First-principles data

CaY4Sb4Te (I4/mmm); GGA-PBEsol; formation energy -1.28 eV per atom
La2CoNi (Amm2); r²SCAN; magnetic moment 0.00 μB per atom